Calculated properties

We ran PBEsol on Cu2Ni in Immm and found that its energy of formation is 0.02 eV/atom.
When PdTa2S6 in C2/m is calculated with PET-OMAD-S (machine-learned potential) (remark: doubtful: it includes the strain energy of another functional's geometry), the energy of formation is -0.91 eV/atom.
When InCu4 in P-6m2 is calculated with PBEsol, the energy of formation is 0.24 eV/atom.
We ran MACE-MPA-0+D3(BJ) (machine-learned potential) on TaBiBa2O6 in C2/m and found that its energy of formation is -2.77 eV/atom.
When HfSiCSn in P3m1 is calculated with PBE (remark: doubtful: it includes the strain energy of another functional's geometry), the energy of formation is 0.42 eV/atom.
When ZrZnSi in P-62m is calculated with MACE-MPA-0 (machine-learned potential), the energy of formation is -0.52 eV/atom.
When ZrGe2O6 in C222 is calculated with r2SCAN, the energy of formation is -2.30 eV/atom.
When GeBi2Ga2Te7 in P-3m1 is calculated with rVV10, the energy of formation is -0.15 eV/atom.
We ran PBEsol on Ru2NF2Cl in Pmmm and found that its energy of formation is -0.60 eV/atom.
We ran PBE on V17Er2B3 in R-3m and found that its energy of formation is 0.03 eV/atom.
When In3As2Sb in I-4m2 is calculated with LDA, the energy of formation is -0.16 eV/atom.
We ran PET-MAD-S 1.6 (machine-learned potential) on Cu2SbI in P3m1 (remark: doubtful: it includes the strain energy of another functional's geometry) and found that its energy of formation is -0.02 eV/atom.
We ran PBE+U on KCrO2F in P21/m and found that its energy of formation is -2.06 eV/atom.
When Hf3V5N8 in Pmm2 is calculated with PBEsol, the energy of formation is -1.38 eV/atom.
We ran PBE on Co3Rh in Pm-3m and found that its energy of formation is 0.05 eV/atom.
We ran PBE+D3(BJ) on AlB3N3P in Cm (remark: doubtful: it includes the strain energy of another functional's geometry) and found that its energy of formation is -0.68 eV/atom.